{"formula": "Sc2O", "sg": "P63mc, no. 186", "xc": "PBEsol", "formation energy per atom [eV/atom]": -2.05}
{"formula": "ScAuGa", "sg": "P-6m2", "xc": "LDA", "formation energy per atom [eV/atom]": -0.80}
{"formula": "Sr2Pt3LiSn4", "sg": "P-4m2", "xc": "PET-OMat-S (machine-learned potential)", "formation energy per atom [eV/atom]": -0.72}
{"formula": "RhSnS", "sg": "P21/c", "xc": "SCAN", "formation energy per atom [eV/atom]": -0.64}
{"formula": "CaRuFeP2", "sg": "I-4m2", "xc": "MS-B86bl", "formation energy per atom [eV/atom]": -0.76}
{"formula": "BaSr3Pb4Bi4S2", "sg": "Amm2", "xc": "SevenNet-l3i5 (machine-learned potential)", "formation energy per atom [eV/atom]": -0.56}
{"formula": "W5Ag3", "sg": "C2/m, no. 12", "xc": "r2SCAN", "formation energy per atom [eV/atom]": 0.70}
{"formula": "KU2Te6", "sg": "Immm, no. 71", "xc": "r2SCAN", "formation energy per atom [eV/atom]": -1.01}
{"formula": "PtLi5", "sg": "C2/m, no. 12", "xc": "optPBE-vdW", "formation energy per atom [eV/atom]": -0.29}
{"formula": "Fe2Cr3O8", "sg": "R3m, no. 160", "xc": "LAK", "remark": "doubtful: it includes the strain energy of another functional's geometry", "formation energy per atom [eV/atom]": -2.04}
{"formula": "Sr3Y2MoO9", "sg": "P-3m1, no. 164", "xc": "LDA", "remark": "doubtful: it includes the strain energy of another functional's geometry", "formation energy per atom [eV/atom]": -3.33}
{"formula": "InAl3N3P", "sg": "Cm, no. 8", "xc": "PET-OMat-S (machine-learned potential)", "formation energy per atom [eV/atom]": -0.66}
{"formula": "Ca2SnO4 (calcium orthostannate)", "sg": "Pnma, no. 62", "xc": "r2SCAN", "formation energy per atom [eV/atom]": -2.63}
{"formula": "CaNiSi2", "sg": "R-3m", "xc": "RPA@r²SCAN", "formation energy per atom [eV/atom]": -0.47}
{"formula": "HfTiRhAu3", "sg": "P4mm, no. 99", "xc": "SevenNet-l3i5 (machine-learned potential)", "formation energy per atom [eV/atom]": -0.58}
{"formula": "Ag2CdGeS3Te", "sg": "P1, no. 1", "xc": "PET-OMAD-S (machine-learned potential)", "formation energy per atom [eV/atom]": -0.26}
{"formula": "MgHgSn2Sb4", "sg": "I-4, no. 82", "xc": "PBEsol", "formation energy per atom [eV/atom]": -0.03}
{"formula": "TaNbAs2", "sg": "Cm, no. 8", "xc": "r2SCAN", "formation energy per atom [eV/atom]": -0.45}
{"formula": "Sc5Sb4Se", "sg": "Immm", "xc": "MACE-MPA-0 (machine-learned potential)", "formation energy per atom [eV/atom]": -1.07}
{"formula": "NpF3 (neptunium trifluoride)", "sg": "P63/m, no. 176", "xc": "SevenNet-0+D3(BJ) (machine-learned potential)", "formation energy per atom [eV/atom]": -3.23}
{"formula": "V5Ru", "sg": "P4/mmm, no. 123", "xc": "RPA@r²SCAN", "formation energy per atom [eV/atom]": -0.21}
{"formula": "Nb3WAl2B2", "sg": "P3m1, no. 156", "xc": "PBEsol", "formation energy per atom [eV/atom]": -0.39}
{"formula": "Sr2NiAg", "sg": "P63/mmc, no. 194", "xc": "r²SCAN+rVV10", "formation energy per atom [eV/atom]": -0.03}
{"formula": "Ni3AuC", "sg": "Pm-3m", "xc": "SOGGA", "formation energy per atom [eV/atom]": 0.06}